## InGaZnO$_{4}$ in a low-density amorphous state at 4.75 g/cm³, O atom (neighbours Zn at 1.97 Å (which has 5 O), Zn at 2.02 Å (4 O), In at 2.15 Å (5 O), In at 2.23 Å (6 O)), quenched sample no. 2, free of defects, convolved with a 1 eV broadening function, energies calibrated on the observed peak of ZnO
LAK with a full core hole on r2SCAN geometries results
remark: not checked against measurements; a learned potential made the glass
maximum cross-section σ$_{max}$ of the 1st of 3 O K-edge absorption peaks: 0.84 Mb
O K-edge XANES peak height (absolute cross section, 2nd of 3 peaks): 0.72 Mb
O K-edge absorption cross section at the 3rd of 3 peaks: 0.58 Mb